We ran HSE06 hybrid DFT on Sn on Mg's site in MgO (Fm-3m) (charge +1, spin 1/2, about Oh symmetry, nucleus: Mg with 6 O at 2.09 to 2.11 Å, 5.96 Å from the atom with the most spin, mean of 12 alike) (remark: this charge is never the stable one; the isotropic part lacks core polarization) and found that its ²⁵Mg HFC principal component A_ii (smallest in magnitude) is -0.56 MHz, its magnesium-25 hyperfine interaction along the principal axis of second-strongest coupling is -0.57 MHz and its largest-magnitude principal value of the ²⁵Mg hyperfine tensor is -0.63 MHz.